| compound | symmetry | system | theory | remark | result |
|---|---|---|---|---|---|
| molybdenite (molybdenum disulfide) | P63/mmc | Mo-site Hf | DFT-HSE06 | - | nearest-neighbour distance dNN of Hf (neighbour: S), charge 0 2.47 Å; off-center distance of the Hf dopant, charge state 0 0.01 Å; nearest-neighbour distance dNN of Hf (neighbour: S), charge -1 2.47 Å; off-center distance of the Hf dopant, charge state -1 0.01 Å; nearest-neighbour distance dNN of Hf (neighbour: S), charge -2 2.48 Å; off-center distance of the Hf dopant, charge state -2 0.00 Å |
| organosilicate glass (SiCOH) with one methyl group to three Si (modelled as Si30C10O55H30) | - | reaction Si-O + NH3 → Si-NH2 + H-O of one molecule with one Si-O bond, mean over 3 typical bonds | r²SCAN+rVV10 | this method missed its lab check on reaction energies; the glass is a bond-switching model | reaction energy relative to the gas-phase molecule and the pristine glass (negative = exothermic) 1.03 eV |
| amorphous In-Ga-Zn oxide (In:Ga:Zn = 3:1:2) | - | Ga atom (bonded to 4 O at 1.80 to 1.88 Å), defect-free, quenched sample 3 | r²SCAN with semicore states | such values missed their lab check; a learned potential made the glass | gallium-71 quadrupolar coupling C_Q 11.3 MHz |
| one F atom on free-standing monolayer 1H-MoS2 with O in place of one S of the upper face | - | saddle-point configuration for penetration | rev-vdW-DF2 on r²SCAN+rVV10 geometries | - | total spin moment Ms 1 μB |
| gaseous Co(SiCl3)(CO)2 | - | name: dicarbonyl(trichlorosilyl)cobalt | binary-encounter-Bethe (BEB) theory on Hartree-Fock orbitals with an ωB97M-V threshold | not checked against measurements; its ionization threshold is unsure; Hartree-Fock's electronic state may differ from DFT's; a ground state's spin is unsure | total electron-impact ionization cross section at the peak 18.7 Å²; electron energy at the peak of the ionisation cross section 86 eV |
| non-crystalline InGaZnO4 formed by cooling at 3 kelvin per picosecond | - | H atom (of a hydroxyl; nearest O at 1.001 and 1.63 Å; its O has Ga at 1.84 Å (which has 4 O), Zn at 2.00 Å (5 O)) at interstitial H (charge -1; as a hydroxyl; nearest metals Ga at 2.2 Å, In at 2.5 Å, Zn at 2.6 Å, Ga at 2.7 Å and Ga at 2.8 Å) | LAK on r²SCAN geometries | such values missed their lab check, which had only other elements; a learned potential made the glass; it may ionize in a larger cell; metals trap two of the electrons, and in HSE06 such forms are almost never as stable as charge +1; includes a lasting rearrangement of the glass | NQCC C_Q for ²H 0.183 MHz; ηQ 0.16 |
| amorphous SiO2 (4.1 OH/nm²) | - | etch step (*O)3Si(OH) + HI(g) → (*O)3SiI + H2O(g) (HI replacing OH), starting geometry around one Si atom: Si-O bonds of 1.59, 1.61, 1.64 and 1.65 Å, in a cell of 1.45 nm² | HSE06-D3(BJ)//r²SCAN+rVV10 | r2SCAN+rVV10 missed its lab check on barriers; a lower path may exist; one patch of a glass that a learned potential made; one site of one small amorphous model; the surface is metastable, as it has a lower form | ΔE‡ relative to the adsorbed state 1.56 eV; saddle-point energy relative to the separated reactants 1.13 eV; barrier for the reverse step, starting from the adsorbed products 1.10 eV |
| gaseous SnCp(OH) | - | name: (cyclopentadienyl)(hydroxo)tin | ωB97M-V//ωB97X-D3(BJ) | - | Sn 5p character of the excess-electron orbital in the rearranged anion 90 %; C 2p character of the excess-electron orbital in the rearranged anion 5 %; r_rms of the excess-electron orbital (rearranged anion) 2.2 Å |
| reaction CH2CHCHC* → CHCHCHC* + H* on Si-terminated ZrSi2(021) (axes c < a < b) | - | - | rev-vdW-DF2 | - | breaking C-H bond distance at the TS 1.79 Å; magnitude of the imaginary frequency at the transition state in the rigid-slab approximation 904 cm⁻¹; net adsorbate charge at the transition state from Bader analysis -2.43 e; ΔE_ZPE‡ for the forward reaction -0.16 eV |
| aqueous reaction Si(NH2)F2-N(SiH3)2 + HF2⁻ (Si–N scission, SiN_x cluster model) | - | 3 extra explicit H2O, [etchant] = 1 M, associative pathway | ωB97M-V/SMD//B3LYP-D4 | this method missed its lab check | ΔEel(separated reactants → product complex) -180.5 kJ/mol |
| bare (110) face of tungsten | - | reaction HfCl4 → HfCl3* + Cl* at a full inhibitor layer of 2,2,6,6-tetramethyl-3,5-heptanedione (enol) (bound by Hthd → C11H19O2* + ½ H2; 1.3 per nm²), less one molecule per cell,, 10 Pa gas pressure, 1.48 nm² cell | transition-state theory on r²SCAN+rVV10 | not checked against measurements; with estimated vibrations | Arrhenius parameter Ea for the rate constant from the adsorbed state at 250 °C 0.29 eV; log10 of the first-order pre-exponential factor for reaction of the adsorbed species in s⁻¹ at 250 °C 13.1; log10 of the surface reaction rate constant relative to the adsorbed state, k in s⁻¹, T = 250 °C 10.3; log10(k_rev/s⁻¹) at 250 °C 11.1; log10 of the site-normalized forward reaction rate in s⁻¹ at 250 °C, treating the reaction as irreversible 4.1 |
| gas-phase dissociative electron attachment e⁻ + SnH2(tBu) → SnH(tBu) + H⁻ | - | - | r²SCAN-D4//ωB97X-D3(BJ) | not checked against measurements | 0 K thermochemical threshold energy 1.50 eV |
| surface-bound CH2CH on silicon-terminated tetragonal MoSi2(112) | - | - | r²SCAN+rVV10//rev-vdW-DF2 | the same calculation in rev-vdW-DF2 missed its lab check | formation energy ΔEf with respect to gaseous CH4 and H2 1.93 eV |
| gas-phase reaction CH3N(CH3)CH2C(CH3)O → CH3N(CH2)CH3 + CH3CO | - | - | a collision-limit estimate on PBE0-D3(BJ) with Lindemann falloff | not checked against measurements | common logarithm of an upper bound to k in s⁻¹ at 300 °C, N2 bath gas at 100 Pa -7.0 |
| tetragonal (P42/nmc) Hf0.5Zr0.5O2 with Sn on 6.25% of the cation sites and uncompensated vacancies on 1.56% of the O sites | - | stress-free, one quasi-random Hf15Zr15Sn2O63 cell | DFT-PBEsol | not checked against measurements | tr(ε∞)/3 5.43 |
| MoO(OH) on the Si-terminated (110) surface of Mo5Si3 | - | - | optB88-vdW//rev-vdW-DF2 | the same calculation in rev-vdW-DF2 missed its lab check | formation energy relative to Mo(s), H2O(g) and H2(g) -1.15 eV |
| gas-phase electron–NH2Cl collision process yielding the NHCl⁺ fragment ion, a neutral H atom and 2 free electrons | - | - | ωB97M-V//ωB97X-D3(BJ) | not checked against measurements; a ground state's spin is unsure | 0 K thermochemical threshold energy 14.33 eV |
| gas-phase dissociation BMe(NH2) → B(NH2) + CH3 | - | - | CCSD(T)//ωB97X-D3(BJ) | not checked against measurements | bond dissociation energy at 0 K 2.82 eV |
| In on Si's site near the interface of HfO2/SiO2 on Si0.75Ge0.25(001) strained to Si | - | 3.0 Å into the Si0.75Ge0.25 from interface 1, its upper (001) face against SiO2 | DFT-r2SCAN | one site in one model; the same calculation in HSE06 missed its lab check | defect transition level (0/-1) above EV of Si0.75Ge0.25 0.08 eV |
| amorphous mixed oxide of indium, gallium and zinc in the atomic proportions 5:1:3 | - | O atom (neighbours In at 2.08 Å (which has 5 O), In at 2.16 Å (6 O), In at 2.19 Å (5 O), In at 2.33 Å (6 O); 2.54 Å from the defect) at an O vacancy (charge 0; the missing O was bonded to 3 In and 1 Zn; nearest metals Zn at 1.6 Å, In at 2.0 Å, In at 2.2 Å, In at 2.4 Å and In at 3.6 Å) | LAK ΔSCF on r²SCAN geometries | not checked against measurements; a learned potential made the glass; it may ionize in a larger cell | ΔEB(O 1s) with respect to the pristine-film O average 0.01 eV |
| H2O on bare C-type (bixbyite) In2O3(111) | - | undissociated, 0.56 molecules/nm² | r²SCAN+rVV10 | - | minimum O-In distance between adsorbate O and surface In 2.35 Å; shortest H···O hydrogen-bond distance in O-H···O, adsorbate as donor 1.69 Å; largest change in O-H bond length on adsorption 0.048 Å |
| removal of a neutral PF3 fragment from Pd(PF3)2⁺ in vacuum to leave Pd(PF3)⁺ | - | - | ωB97M-V//ωB97X-D3(BJ) | not checked against measurements | ΔE of dissociation at 0 K 1.22 eV |
| zinc-blende Si0.5Ge0.5 | - | migration of the Co interstitial, an ordered alloy, path: the lowest for long-range travel, charge +1 | DFT-r2SCAN | a rival form or path lies close; not checked against measurements | activation volume for migration (positive when the barrier increases with pressure) 4.0 Å³; biaxial strain sensitivity of the activation energy for migration, (001) plane, tension positive, signed minimum over orientations -37 meV/%; strain derivative of the migration barrier for biaxial strain in the (001) plane (tensile positive), maximum over orientations -21 meV/%; minimum strain derivative of the migration barrier over orientations, uniaxial stress along [110] (tensile strain positive) -28 meV/%; max. dE_m/dε over orientations (uniaxial stress ∥ [110], tensile ε > 0) -6 meV/% |
| the transition state of the gas-phase reaction HfI4 + SiF(OSiH3)3 → HfFI3 + SiI(OSiH3)3 | - | singlet path; second reactant: a molecular model of a fluoride; surface modeled: silica | ωB97X-D3(BJ) | another of the model's groups binds in the highest saddle, which may lie too low | absolute frequency of the imaginary mode 80 cm⁻¹; length of the additional Hf-O bond between the two reactants 2.29 Å; order of the additional hafnium-oxygen bond between the two reacting species from Mayer analysis 0.32; net charge of the first reactant fragment from Hirshfeld population analysis -0.02 e |
| β-ZrF4(-111) | - | reaction ZrCl* + F* + HCl(g) → ZrCl2* + HF(g) at a top Zr atom (originally bonded to 6 F), 1.80 nm² cell | RPBE//r²SCAN+rVV10 | not checked against measurements | energy change on ligand uptake 0.73 eV |
| clean GaN(10-10) | - | etch step Cl2(g) → Cl (on 1 Ga and 1 N) + Cl (on 1 Ga) (Cl2 breaking its Cl-Cl bond), in-plane supercell area: 0.99 nm2 | ωB97M-V//r²SCAN+rVV10 | not checked against measurements | adsorption energy of the reactant in the initial state, negative when bound -0.34 eV; ΔE from the separated reactants to the product -2.47 eV |
| ordered Hf0.5Zr0.5O2 | Pc | complex formed by Hf-site Al and a vacant O site, polar orthorhombic phase, Hf and Zr in alternate (001) planes, charge +2, spin 1/2, on the O site with 2 Hf and 2 Zr at a mean 2.19 Å, about C1 symmetry, nucleus: O with 1 Al at 1.96 Å, 1 Hf at 2.05 Å and 1 Zr at 2.19 Å, 2.39 Å from the atom with the most spin | r²SCAN on HSE06 geometries | in a test radical the isotropic part was over 25% off the all-electron value | isotropic ¹⁷O HFCC -45.5 MHz; ¹⁷O anisotropic hfi parameter (A∥ − a)/2 -33.6 MHz |
| an O vacancy with added 2 F near the interface of amorphous Al2O3 on amorphous InGaZnO4 | - | 0.2 Å into the amorphous InGaZnO4 from interface 1 | TASK | one site in one model; shallow levels aren't counted | lowest-formation-energy charge state with the Fermi level at the valence band edge of amorphous InGaZnO4 2 e; charge state of lowest formation energy at the conduction band minimum of amorphous InGaZnO4 0.00 e |
| β-Si3N4(0001) with 6.0 NH2 and 6.0 NH per nm² | - | band of the Si-N stretch of NH2 bonded to Si (mixed with the motion of the slab's own bonds; 3 modes per cell) at the reacting site after the step N-H* + MoF6 → N-MoF5* + HF, 1.5 nm² cell | r²SCAN+rVV10 | not checked against measurements; the product may have lower forms | IR intensity per cell with the field normal to the surface 37 km/mol |
| AlH2(N(CH3)3)* decomposition to AlH2* and N(CH3)3* over Cu(111) | - | - | optB88-vdW//rev-vdW-DF2 | this method puts whole depositions too far uphill | ΔE of reaction with adsorbates at infinite separation 0.43 eV |
| Al2Y | Fd-3m | stoichiometric compound | RPBE + transition-state theory with r²SCAN vibrations | the same calculation in r2SCAN missed its lab check on diffusion in compounds; a lower path may exist | Arrhenius activation energy of the mass-transport diffusion coefficient of complete formula units (not a tracer coefficient) at 300 °C 2.26 eV; lg(D/(cm²/s)) for net, non-tracer transport of entire formula units, T = 100 °C -32.1; lg(D/(cm²/s)) for net, non-tracer transport of entire formula units, T = 300 °C -21.3; lg(D/(cm²/s)) for net, non-tracer transport of entire formula units, T = 400 °C -18.3 |
| borophosphosilicate glass with a 3:2:14 molar ratio of boron to phosphorus to silicon (model composition Si28B6P4O75) | - | reaction B-O + H2O → B-OH + H-O of one molecule with one B-O bond, single representative site, bond length 1.35 Å, bond angle 142° at the leaving O, nearest neighbors 3 O for the attacked B and 1 B and 1 Si for the leaving O | transition-state theory on r²SCAN+rVV10 | not checked against measurements; the glass is a bond-switching model; may be several orders of magnitude too high; no tunnelling or back reaction | log10 of the rate constant in s⁻¹ from the pre-reaction complex at 25 °C -8.3; reaction rate per bond at 25 °C in equilibrium with a gas reservoir at 1 bar (log10 of the value in s⁻¹) -8.3 |